With r2SCAN, we obtain for N diffusion along the coincidence interface of Mo(110) with bcc Ta(110) (near-coincidence match 9:8, rotated through 19.5°, Ta layer strained in plane by 1.1% and 1.1%) (remark: this method missed its lab check; an idealized interface; metastable, as the host can rebuild around the defect; the defect probably lies lower away from the interface; an atom of the conductor has entered the other material) a relative energy of interstitial N, referenced to the most stable N state there of 0.00 eV.
Calculations on N diffusion along the coincidence interface of Ru(0001) with bcc Ta(110) (near-coincidence match 6:5, rotated through 19.5°, Ta layer strained in plane by 0.2% and -1.8%) with r2SCAN (remark: this method missed its lab check; an idealized interface; the defect probably lies lower away from the interface; a lower state lies just beyond the searched zone) yield a relative energy of interstitial N, referenced to the most stable N state there of 0.00 eV.